When the (101) surface of Hf2NiRuSb2 [I-42d] (ending in half a plane of HfSb over Ru, HfSb and Ni) is calculated with r²SCAN, the calculated gap at face is 0.00 eV.